{"compound": "monoclinic AlGa2B2P5", "space_group": "Cm, No. 8", "system": "in the Ga2AlB2As5 lattice", "method": "DFT-r2SCAN", "lowest optical phonon frequency at Γ (imaginary shown as negative) [cm^-1]": 105.2}
{"compound": "monoclinic TaScO4", "space_group": "C2/c, No. 15", "method": "DFT-r2SCAN", "lowest optical phonon frequency at Γ (imaginary shown as negative) [cm^-1]": 105.7}